We ran DFT-r2SCAN on TaIrSi [Pnma] and found that its modulus of the iridium nuclear quadrupole coupling e²Qq/h is 95.3 MHz and its frequency of the uppermost Ir NQR line is 54.6 MHz.
We ran DFT-r2SCAN on BaAu2F8 [I422] and found that its modulus of the gold nuclear quadrupole coupling e²Qq/h is 276 MHz and its frequency of the uppermost Au NQR line is 138 MHz.
We ran DFT-r2SCAN on CoPdAu [P4/nmm] and found that its modulus of the gold nuclear quadrupole coupling e²Qq/h is 10.8 MHz and its frequency of the uppermost Au NQR line is 5.42 MHz.
When Cs2AuBr4 [P4/mmm] is calculated with r2SCAN+rVV10, the modulus of the gold nuclear quadrupole coupling e²Qq/h is 278 MHz and the frequency of the uppermost Au NQR line is 139 MHz.
When CsPuAu2Sb2 [P-3m1] is calculated with r2SCAN+rVV10, the modulus of the gold nuclear quadrupole coupling e²Qq/h is 489 MHz, the frequency of the uppermost Au NQR line is 245 MHz and the ηQ(Sb) is 0.05.
When BaAu2Te2S6 [P-1] is calculated with r2SCAN+rVV10, the modulus of the gold nuclear quadrupole coupling e²Qq/h is 675 MHz and the frequency of the uppermost Au NQR line is 339 MHz.
We ran DFT-r2SCAN on LaAuZn [P63/mmc] and found that its modulus of the gold nuclear quadrupole coupling e²Qq/h is 533 MHz and its frequency of the uppermost Au NQR line is 266 MHz.
We ran DFT-r2SCAN on BaIr2Al5 [Immm] and found that its modulus of the iridium nuclear quadrupole coupling e²Qq/h is 130 MHz and its frequency of the uppermost Ir NQR line is 65.3 MHz.
We ran r2SCAN+U on CrIrO4 [Cmmm] and found that its modulus of the iridium nuclear quadrupole coupling e²Qq/h is 394 MHz and its frequency of the uppermost Ir NQR line is 197 MHz.
When La2GaAl [P21/m] is calculated with DFT-r2SCAN, the modulus of the aluminum nuclear quadrupole coupling e²Qq/h is 3.05 MHz and the frequency of the uppermost Al NQR line is 0.856 MHz.
We ran DFT-r2SCAN on Sr2TcH6 [Fm-3m] and found that its modulus of the technetium nuclear quadrupole coupling e²Qq/h is 46.0 MHz, its frequency of the uppermost Tc NQR line is 7.66 MHz, its electric field gradient Vzz at H is 0.74 ×10²¹ V/m², its ηQ(H) is 0.21, its modulus of the hydrogen nuclear quadrupole coupling e²Qq/h is 0.051 MHz and its frequency of the uppermost H NQR line is 0.041 MHz.
When Zr3Ir2Zn3 [P-62m] is calculated with DFT-r2SCAN, the modulus of the iridium nuclear quadrupole coupling e²Qq/h is 537 MHz and the frequency of the uppermost Ir NQR line is 268 MHz.